At the optB88-vdW//rev-vdW-DF2 level, HN(CH3)2 adsorbed on Si-terminated TaSi2(10-12) (remark: the same calculation in rev-vdW-DF2 missed its lab check on binding energies) shows a harmonic free energy of adsorption at 10 Pa (200 °C) of 0.08 eV, a harmonic free energy of adsorption at 10 Pa (300 °C) of 0.33 eV and a harmonic free energy of adsorption at 10 Pa (400 °C) of 0.58 eV.